r²SCAN+rVV10 run on Cu (111) on a Pr2O2Se (0001) substrate (remark: this method failed a lab check: work of separation) finished: work of separation = 1.13 J/m²
r²SCAN+rVV10 with HSE06 band edges run on TiN (110)/1L-WS2 contact (remark: this method failed a lab check: a barrier's change between two contacts, against spectra) finished: electron barrier = 0.318 eV, hole barrier = 1.75 eV
r²SCAN+rVV10 run on R-3m RbTbSe2(0001) on R-3m Bi2Te2S(0001) finished: work of separation = 0.261 J/m², shortest distance across = 3.87 Å, interface dipole = -2.19 eV
r²SCAN+rVV10 with HSE06 band edges run on P63/mmc MnSb(10-11) on P4/nmm PrOBr(001) (remark: this method failed a lab check: a barrier's change between two metals on one substrate; 4f levels left out) finished: electron barrier = 0.976 eV, hole barrier = 4.40 eV